DFT results

am-Ga₂O₃, Ga atom (neighbours O at 1.81, 1.85, 1.88 and 1.92 Å; nearest metal Ga at 2.99 Å; 1.99 Å from the defect) at an O vacancy (charge +2; the missing O was bonded to 3 Ga; nearest metals Ga at 2.0 Å, Ga at 2.2 Å, Ga at 2.6 Å, Ga at 3.1 Å and Ga at 3.4 Å) by r2SCAN (remark: not checked against measurements; a learned potential made the glass; without the cell's charged background, about 0.2 eV higher per unit of positive charge; with the core hole its sign may differ) => ΔEB(Ga 1s, initial state) with respect to the pristine-film Ga average 0.60 eV, initial-state Ga 1s core-level shift (CLS) from the same atom's binding energy in the pristine structure 0.88 eV
reaction [Zn(H₂O)₆]²⁺ + C₁₀H₈N₂ ⇌ [Zn(C₁₀H₈N₂)(H₂O)₄]²⁺ + 2 H₂O in aqueous solution, ligand, in any protonation state: 2,2′-bipyridine by r²SCAN-D4/SMD//B3LYP-D4 with no outer waters (remark: the same calculation in ωB97M-V/SMD missed its lab check; the method's mean absolute error on like measurements is 10.1 log units) => log K for binding at 25 °C 9.9
tetragonal (P42/nmc) ZrO2 with Sc on 6.25% of the cation sites and W on 3.12% of the cation sites, stress-free, one quasi-random Zr29Sc2WO64 cell by HSE06 on r²SCAN+rVV10 geometries (remark: not checked against measurements) => theoretical bandgap (counting any defect levels) 4.34 eV
bare AlN(101̄0) surface, C atom (in C12H10Co2O6; bonded to O, C and 2 Co) of reacted dicobalt hexacarbonyl tert-butylacetylene (rearranged), 0.59 nm⁻² coverage by r²SCAN ΔSCF on r²SCAN+rVV10 geometries (remark: its lab check passed, but had no case like this; other products may be lower; less sure, as electrons probably drifted into a level that the hole pulls down) => binding energy Eb of the carbon 1s level with respect to the vacuum level of the surface without adsorbates (calibrated to one measured line) 291.11 eV
subsurface interstitial F under the Si-terminated ZrSi2(021) surface, axes c < a < b, 1.6 F atoms/nm², most stable site 2.58 to 5.16 Å deep by rev-vdW-DF2 (remark: this method missed its lab check on pure metals) => ΔE_abs(F) vs. HF(g) − ½ H₂(g) (< 0 exothermic) 1.49 eV, E − E(F on surface) 2.92 eV
titanium silicon carbide (P6₃/mmc), Geᵢ by RPBE on r²SCAN geometries (remark: not checked against measurements; it pushes an atom of Si off its site) => solution energy of Ge relative to bulk Ge 1.07 eV
4H-SiC (P63mc), interstitial C next to interstitial O, 4H polytype, charge -1, Cs symmetry, local vibrational mode: the 2nd highest of 5 found about its light atoms by r2SCAN => harmonic vibrational frequency shift on substituting ¹³C for the defect's ¹²C -8.6 cm^-1, Δω_harm (¹⁶O → ¹⁸O at the defect O) -1.5 cm^-1, change in harmonic wavenumber when one carbon-12 atom 1.41 Å from the defect's carbon is replaced by carbon-13 -26.1 cm^-1
product complex for the gas-phase ligand-exchange reaction BCl₂CH₂CH₃ + Zn(C₂H₅)₂ → BCl(CH₂CH₃)₂ + Zn(C₂H₅)Cl, spin-zero state by ωB97X-D3(BJ) => entropy relative to the separated reactants at 298 K and 1 bar -190.3 J/(mol K), Cl···Zn separation in the additional bonding contact between the reactants 2.34 angstrom, Mayer bond order of the additional Cl–Zn bond between the two reactants 0.55, net Hirshfeld charge on the first reactant moiety -0.19 e